First-principles data

Task: estimate the DFT (r2SCAN) result for Ni4Zn [R-3m].
Answer: nearest neighbours (Ni–Ni) 2.45 Å and nearest neighbours (Zn–Zn) 2.51 Å

Q: What does r2SCAN+rVV10 give for Ba3Ag2Sb4 [C2/m]?
A: The nearest neighbours (Ag–Sb) is 2.72 Å and the nearest neighbours (Ba–Sb) is 3.55 Å.

Q: What does DFT (r2SCAN) give for SnO(SeO3) [Ima2]?
A: The nearest neighbours (Se–O) is 1.69 Å and the nearest neighbours (Sn–O) is 2.04 Å.

Q: What does DFT (r2SCAN) give for the Zr-Co-Sn compound ZrCo6Sn6 [P6/mmm]?
A: The nearest neighbours (Co–Sn) is 2.63 Å and the nearest neighbours (Zr–Sn) is 2.86 Å.

Task: estimate the DFT (r2SCAN) result for strontium aluminum tantalum oxide (Sr4AlTaO8) [Cmmm].
Answer: nearest neighbours (Al–O) 1.91 Å, nearest neighbours (Ta–O) 1.96 Å and nearest neighbours (Sr–O) 2.46 Å

Task: estimate the DFT (r2SCAN) result for the Y-Sc-Au-Zn compound YScAuZn [F-43m].
Answer: nearest neighbours (Sc–Au) 3.01 Å, nearest neighbours (Y–Au) 3.01 Å and nearest neighbours (Y–Zn) 3.01 Å

Task: estimate the DFT (r2SCAN) result for yttrium gold zinc silicide (Y3Au2Zn2Si4) [Immm].
Answer: nearest neighbours (Si–Si) 2.33 Å, nearest neighbours (Au–Si) 2.40 Å, nearest neighbours (Zn–Si) 2.50 Å, nearest neighbours (Y–Au) 3.11 Å and nearest neighbours (Y–Si) 3.12 Å

Task: estimate the r2SCAN+rVV10 result for C8H4Cl2CuN2S4 [C2/m].
Answer: nearest neighbours (C–H) 1.08 Å, nearest neighbours (C–N) 1.33 Å, nearest neighbours (C–C) 1.34 Å, nearest neighbours (C–S) 1.73 Å, nearest neighbours (Cu–N) 2.03 Å and nearest neighbours (Cu–Cl) 2.26 Å

Q: What does DFT (r2SCAN) give for Nb2VMo3 [P4/mmm]?
A: The nearest neighbours (V–Mo) is 2.70 Å and the nearest neighbours (Nb–Mo) is 2.77 Å.

Task: estimate the DFT (r2SCAN) result for calcium lanthanum platinum silicide (CaLaPtSi3) [Fmmm].
Answer: nearest neighbours (Pt–Si) 2.36 Å, nearest neighbours (Si–Si) 2.37 Å, nearest neighbours (Ca–Si) 3.21 Å and nearest neighbours (La–Si) 3.22 Å

Q: What does DFT (r2SCAN) give for nickel palladium aluminum arsenide (Ni4PdAlAs) [P4/mmm]?
A: The nearest neighbours (Ni–As) is 2.31 Å and the nearest neighbours (Pd–Al) is 2.60 Å.

Task: estimate the DFT (r2SCAN) result for the Sc-In-Sn compound Sc4In3Sn [Pmma].
Answer: nearest neighbours (Sc–In) 3.09 Å and nearest neighbours (Sc–Sn) 3.14 Å